- YNi2CuGa4 in R-3m, (10-10) surface, 4.7 Å film: N12 (remark: doubtful: the cells may differ in a second way, such as a distortion that only some of them made, so their differences needn't come from the stated change) workfunction 3.5 eV
- TaRu2Ge(100) surface in I4/mmm, 10.3 Å film: BEEF-vdW workfunction 4.7 eV
- CaPtAl(100) surface in Pnma, 3.5 Å film: r2SCAN+D3(BJ)-ATM+SOC workfunction 3.6 eV
- Pd4CuIn(100) surface in C2/m, 12.5 Å film: HSE06 workfunction 4.4 eV